First-principles data

Calculations on FrLaO2 (space group P63/mmc) with HSE yield a calculated Eg^dir of 4.13 eV, a mass density of 7.52 g/cm^3 and a formation energy with respect to competing phases of -14 meV/atom.
With r²SCAN, we obtain for rubidium graphite (space group Pmmm) a ΔEf of -0.05 eV/atom. Experimentally, RbC8 (Fddd) has a formation enthalpy of -0.055 eV/atom.
Calculations on Ce3Pt3Sb4 (space group I-43d) with r²SCAN yield a ΔEf of -1.18 eV/atom.
Calculations on SrCaSi4 (space group P-3m1) with r²SCAN yield a maximum phonon frequency ω_max at the Gamma point (no NAC) of 432 cm⁻¹, a lowest optical phonon frequency of 106 cm⁻¹ and an RMS phonon frequency of 250 cm⁻¹.